First-principles data

- amorphous oxide of Ga and Zn in the atomic ratio 2:1, O atom (bonded to 2 Ga and 1 Zn; 3.11 Å from the defect) at interstitial H (charge +1; as a hydroxyl; nearest metals Zn at 2.3 Å, Ga at 2.4 Å, Zn at 2.8 Å, Ga at 3.0 Å and Ga at 3.1 Å): HSE06 on r2SCAN geometries (remark: such values missed their lab check; a learned potential made the glass) oxygen-17 quadrupolar coupling C_Q 5.51 MHz
- aqueous-phase [Fe(C₂H₈N₂)₂(H₂O)₂]2+, octahedral, quintet, ligand bound by 4 amine N; ligand, in any protonation state: ethylenediamine: ωB97M-V/SMD//B3LYP-D4 with 12 explicit outer waters net IAO charge on the outer-sphere waters 0.22 e
- monoclinic ZrO2 (space group P21/c), Cl on O's site next to Ge on Zr's site, charge 0, spin 1/2, on the O site with 3 Zr at a mean 2.09 Å, about C1 symmetry, nucleus: O with 1 Ge at 1.86 Å and 3 Zr at 2.15 to 2.29 Å, 1.86 Å from the atom with the most spin: HSE06 (remark: this charge is never the stable one) spin-up minus spin-down p occupation in the atom's PAW sphere 0.041 electrons
- wurtzite AlN (space group P63mc), Hf on Al's site next to interstitial N, charge 0, atom: N with 1 N at 1.49 Å, 2 Al at 1.78 to 1.90 Å and 1 Hf at 2.06 Å, part of the defect: r2SCAN ΔSCF (remark: such values missed their lab check) N 1s XPS chemical shift relative to the defect-free host 0.17 eV, N 1s initial-state CLS vs. defect-free bulk 0.24 eV, ΔEB(N 1s) due to final-state effects (vs. the pristine host) -0.07 eV
- BH₂ adsorbed on Mo(110) with a precoverage of 4.5 N(CH₃)₂ nm⁻², 1.12 nm² cell: rev-vdW-DF2 (remark: the layer rearranges into a higher form than its reference, and a lower one may exist) d(B_ads–Mo_surf), shortest 2.17 Å, d(H_ads–Mo_surf), shortest 1.85 Å, length of the longest B-H bond within the adsorbed species 1.31 Å
- aqueous cleavage of the Si-O bond of Si(CH=CH2)(CH3)2-OSiH3 (a cluster model of a silylated oxide or low-k film) by water (helped by H3PO4), 3 further explicit waters, etchant at 1 mol/L, associative path: LC-ωPBE-D3(BJ)/SMD//B3LYP-D4 (remark: this method missed its lab check) Δ‡G at 25 °C (greatest increase from the reactants or any preceding local minimum) 101.0 kJ/mol, log10 of the per-bond transition state theory rate in s⁻¹ at 25 °C in 1 M etchant -4.9
- amorphous indium gallium zinc oxide with an atomic ratio of In:Ga:Zn = 5:1:6, defect-free: HSE06 on r2SCAN geometries (remark: such values missed their lab check, which had only other elements; a learned potential made the glass) mean absolute ¹¹⁵In quadrupolar coupling constant C_Q averaged over 7 quenched samples 207 MHz, average magnitude of the ¹¹⁵In quadrupole coupling constant C_Q, lowest of 7 melt-quenched structures 193 MHz, ¹¹⁵In NMR quadrupolar coupling C_Q (mean absolute value, maximum over 7 melt-quench models) 232 MHz, 1σ dispersion of the mean absolute C_Q(¹¹⁵In) over 7 quenched samples 13 MHz
- monoclinic HfO2 (space group P21/c), C on O's site next to La on Hf's site, charge +2, spin 1/2, on the O site with 3 Hf at a mean 2.08 Å, about C1 symmetry, nucleus: La with 7 O at 2.23 to 2.90 Å, part of the defect, 3.22 Å from the atom with the most spin: HSE06 (remark: the isotropic part lacks core polarization) smallest-magnitude principal value of the ¹³⁹La hyperfine tensor 7.26 MHz, intermediate-magnitude principal value of the HFC tensor A(¹³⁹La) 7.72 MHz, principal ¹³⁹La hyperfine coupling of largest magnitude 21.2 MHz
- F-terminated Si(100)-(2×1) (one F per dimer atom), Cl atom (bonded to Ta; Cl-Ta 2.23 Å) of intact adsorbed TaCl5, coverage 0.85 per nm²: HSE06 ΔSCF on r2SCAN+rVV10 geometries (remark: its lab check passed, but had no case like this; less sure, as electrons probably drifted into a level that the hole pulls down) Cl 2p3/2 binding energy (referenced to the vacuum level of the adsorbate-free surface, calibrated to one measured line) 205.80 eV
- α-cristobalite SiO2(101) with 4.9 single silanols per nm², band of the antisymmetric N-C stretch of CH3 bonded to N (mixed with the rock of CH3 bonded to N; the lower in wavenumber of 2 such; one mode per cell) at the reacting site after the step O-H* + SiMe2(NMe2)2 → O-SiMe(NMe2)2* + CH4, 1.6 nm² cell: rev-vdW-DF2 (remark: the product may have lower forms) bond length averaged over the stretching bonds 1.472 Å
- amorphous In-Ga-Zn oxide (In:Ga:Zn = 3:2:1), Zn atom (neighbours O at 1.87, 1.91 and 2.03 Å; nearest metal Zn at 3.13 Å; 2.4 Å from the defect) at interstitial H (charge +1; as a hydroxyl; nearest metals Zn at 2.4 Å, In at 2.6 Å, Zn at 2.8 Å, Ga at 3.2 Å and Ga at 3.4 Å): HSE06 on r2SCAN geometries (remark: such values missed their lab check; a learned potential made the glass) ⁶⁷Zn quadrupolar coupling constant C_Q 47.4 MHz, quadrupole asymmetry parameter η 0.71
- a Si vacancy with added 2 H near the interface of SiO2 on the polar faces of 4H-SiC, 0.7 Å into the 4H-SiC from interface 1, the Si face, (0001), of 4H-SiC against SiO2: HISS (remark: one site in one model; the defect moves or rebonds away from this site; includes a wider rearrangement of the stack; the passivant doesn't stay bonded at the defect; its depth differs with its charge; not checked against measurements) binding energy against dissociation into 2 free H atoms (positive = bound), with charge +2 conserved 2.81 eV, binding energy (positive if bound) relative to 2 free H atoms (Fermi level at the VBM of 4H-SiC) 5.00 eV
- Nb(110) slab, initially bare, with F surface coverage of 6.5 atoms per square nanometre, removal of one surface atom as NbF5(g), 0.92 nm² cell: r2SCAN+rVV10 (remark: not checked against measurements; an upper bound) lowest removal energy found among the sites, with any ligands supplied by the surface 8.27 eV
- Ta₂AlC (space group P6₃/mmc), Nbᵢ migration: r2SCAN local magnetic moment on Nb in the transition state 0 μB, transition-state relaxation volume 19.4 Å3, closest Nb-Al contact in the saddle-point configuration 2.55 Å, closest Nb-Ta contact in the saddle-point configuration 2.66 Å
- In-N bond cleavage of InF₂(H₂O)-NHIn(OH)₂(H₂O) by aqueous H₂O₂ on a path conserving the O-O bond of H₂O₂, with InF₂(H₂O)-NHIn(OH)₂(H₂O) a cluster model of InN, 3 further explicit waters, etchant at 1 mol/L, a path on which the metal first binds the new group: r2SCAN-D4/SMD//B3LYP-D4 (remark: this method missed its lab check; includes the metal's uptake of water; the metal may hold too few waters; forms with a further bridge, which can be much lower, were left out) ΔGRC relative to isolated reactants (T = 25 °C) -67.3 kJ/mol, Gibbs free energy of the first transition state (In-O bond formation) relative to the separated reactants at 25 °C -37.0 kJ/mol, Gibbs free energy of the intermediate (bond intact, new non-water ligand on the metal) relative to the separated reactants at 25 °C -64.5 kJ/mol, Gibbs energy change from the separated reactants to transition state 2 (In–N bond scission accompanied by 2 hydrogen transfers) at 25 °C -3.3 kJ/mol, product-complex free energy at 25 °C, referenced to the free reactants -83.7 kJ/mol
- gallium mononitride, substitutional Mg impurity at the Ga site neighboring a substitutional Zn impurity at the Ga site, charge 0, spin 1, about Cs symmetry, nucleus: Zn with 4 N at 1.97 to 2.08 Å, part of the defect, 2.08 Å from the atom with the most spin: HSE06 (remark: probably depends on the cell's size) ⁶⁷Zn electric quadrupole coupling e²qQ/h 26.3 MHz, η 0.70, site spin magnetisation (Voronoi-cell integration) 0.051 electrons, spin-up minus spin-down s occupation in the atom's PAW sphere -0.015 electrons, spin-up minus spin-down p occupation in the atom's PAW sphere 0.020 electrons, d-projected spin magnetization within the atom's PAW sphere 0.054 electrons
- Ge(001)-(2×1) with all other surface sites capped by H, reaction F* + H* → HF(g) (recombinative desorption) at facing atoms of two dimer rows (Ge-F and Ge-H), 2.56 nm² cell: RPBE//r2SCAN+rVV10 (remark: not checked against measurements; a state with two lone dangling bonds may have a lower, spin-polarized form) overall reaction energy, products separated 1.64 eV, reaction energy, final state = products on the surface before desorption 1.40 eV, E_des (product) 0.25 eV
- ML MoS₂:F (F in place of S, 1.4 per nm²), recoil ejection of MoF from the surface, kick along the outward normal to the group MoF as a whole with ligands that it shared with its neighbours, which has 5 Mo-S and 2 F-Mo bonds to the surface and whose Mo lies 1.58 Å below the highest atom, 1.40 nm² cell at 0 K, one trajectory after a recoil of 15.72 eV: r2SCAN molecular dynamics largest displacement of any substrate atom when the MoF fragment breaks free of the surface 2.16 Å
- non-crystalline Si₂N₂O with 1.7 NH₂, 3.4 OH and 3.4 NH terminations per nm², N atom (bonded to 2 C and Hf; accepting an H bond from N; one of 4 alike) of intact adsorbed Hf(NMe2)4, coverage 0.85 per nm²: r2SCAN ΔSCF on r2SCAN+rVV10 geometries (remark: its lab check passed, but had no case like this; one small patch, and a learned potential made the glass; the surface is metastable, as it has a lower form) N 1s binding energy (referenced to the vacuum level of the adsorbate-free surface, calibrated to one measured line) 402.51 eV, ΔEB(N 1s) relative to the substrate line 0.32 eV, initial-state N 1s chemical shift referenced to the substrate signal 0.28 eV, core-hole screening contribution to the N 1s BE shift relative to the substrate signal 0.04 eV
- oxidation of the Si–Ge bond in the SiGe cluster model Si(GeH₃)(OH)F-GeH₃ by HO₂⁻ in water, 3 further explicit waters, etchant at 1 mol/L, multistep oxidation: PBE0-D3(BJ)/SMD//B3LYP-D4 (remark: this method missed its lab check; ωB97M-V's barriers for Ge and SiGe are far above those from measured etch rates) Δ‡G at 25 °C (greatest increase from the reactants or any preceding local minimum) 44.7 kJ/mol, log10 of the per-bond transition state theory rate in s⁻¹ at 25 °C in 1 M etchant 5.0
- an antiparallel bilayer of GaSe-type InTe in AbbA BaaB stacking, sites lettered from the bottom, anions in capitals: HSE06 on r2SCAN+rVV10 geometries (remark: not checked against measurements) calculated band-gap energy 1.70 eV
- interstitial N₂ in amorphous InGaZnO_x (In:Ga:Zn = 10:1:1), mean over sites beside voids: HISS + transition-state theory with r2SCAN prefactors (remark: a learned potential made the glass; not checked against measurements; a lower hop is often missed; one hop doesn't show how mobile it is) log₁₀(k/s⁻¹) of the lowest-barrier N₂ migration hop at 100 °C, q = 0 -4.9, log₁₀(k/s⁻¹) of the lowest-barrier N₂ migration hop at 250 °C, q = 0 0.1, log₁₀(k/s⁻¹) of the lowest-barrier N₂ migration hop at 400 °C, q = 0 2.9
- amorphous In-Zn oxide (In:Zn = 2:1), O atom (bonded to 2 In and 1 Zn; to 2 In and 2 Zn without the defect; 2.88 Å from the defect) at interstitial H (charge +1; as a hydroxyl; nearest metals In at 2.6 Å, In at 2.6 Å, In at 2.7 Å, Zn at 2.8 Å and Zn at 2.9 Å): r2SCAN (remark: not checked against measurements; a learned potential made the glass; without the cell's charged background, about 0.2 eV higher per unit of positive charge; with the core hole its sign may differ) O 1s binding energy shift in the initial-state approximation, relative to the O mean in the pristine film -0.11 eV, initial-state O 1s core-level binding energy shift relative to the same atom in the defect-free structure 0.02 eV
- SiH2I2 adsorbed on Si-terminated tetragonal MoSi2(112) precovered with 3.6 (Cp) per nm², 1.65 nm² cell: rev-vdW-DF2 (remark: the search may have missed a lower arrangement of the layer) length of the longest I-Si bond within the adsorbed species 2.46 Å, Si–H bond distance in the adsorbate 1.49 Å